formula  symmetry  case  theory  remark  result
a 4-atom Ta cluster on bare cubic TaN(100), distorted  -  lowest form found, unreacted with the surface  r2SCAN+rVV10  this method missed its lab check; rests on an intact structure that is metastable against reacting with the surface; the program warned about an electronic state; the slab's magnetism may be an artefact; a soft, vacancy-free slab, unlike the real crystal  dissociation energy for loss of one atom as an isolated adatom 3.07 eV
single-layer WS2 with an amorphous HfO2 overlayer  -  Hf atom (bonded to 7 O at 2.09 to 2.32 Å; 5.5 Å into the amorphous HfO2 from the interface) in a stack  r2SCAN ΔSCF on HSE06+D3(BJ) geometries  atoms' shifts narrowly missed their lab check; one small model of the interface; the frozen core made Hf's shifts 21% too large in test molecules  Hf 4f XPS peak shift towards higher binding energy from the average position inside the amorphous HfO2 0.33 eV
gas-phase reaction ZnCl(StBu) → ZnCl(SH) + Me2C=CH2  -  -  ωB97M(2)//PBE0-D3(BJ)  not checked against measurements  ΔrH(298 K) 74.4 kJ mol⁻¹
the gas-phase dissociation HNSi⁻ → NH + Si⁻  -  parent molecule: iminosilylene  ωB97M-V//ωB97X-D3(BJ)  not checked against measurements; more diffuse functions might bind the anion more; the ion is at best metastable  fragmentation energy at 0 K 5.00 eV
2H-WSe2  P63/mmc  v_Se–v_Se, 2H polytype, at the measured lattice, charge 0, atom: W with 4 Se at 2.53 to 2.54 Å and 2 W at 2.80 Å, 2.3 Å from the defect  PBEsol ΔSCF on r2SCAN geometries  such values missed their lab check, which had only other elements  ΔBE(W 4f) vs. defect-free bulk -0.03 eV
clean (100) surface of TiN  -  surface Ti atom (bonded to 5 N, and to F of the adsorbate; 0.1 Å below the adsorbate-free surface's top heavy atom) beside reacted hexafluoroacetylacetone (enol) (split into C5H2F5O2 (on Ti) and F (on Ti)), coverage 0.86 per nm²  PBEsol ΔSCF on r2SCAN+rVV10 geometries  its lab check passed, but had no case like this; its calibration, in a metal, may not carry over; other products may be lower  Ti 2p3/2 XPS peak position on a Fermi-referenced binding-energy scale calibrated with one measured line 454.87 eV
SiBr3N(CH3)2 on the Si-terminated (10-12) surface of NbSi2  -  -  rev-vdW-DF2  this method missed its lab check  ΔE_ads (negative for stable adsorption) -0.79 eV; formation energy relative to CH4(g), NH3(g), SiH4(g), HBr(g) and H2(g) -1.74 eV
wurtzite Al0.83Sc0.17N doped with 4.17% In on the cation sites  -  stress-free, one quasi-random Al38Sc8In2N48 cell, uniform polarization reversal through the layered hexagonal structure  LDA  the same calculation in r2SCAN+rVV10 missed its lab check; real films switch at far lower fields  intrinsic coercive field from the maximum slope of the switching path, forward 19.5 MV/cm; homogeneous-switching coercive field from the path's steepest slope, backward 19.5 MV/cm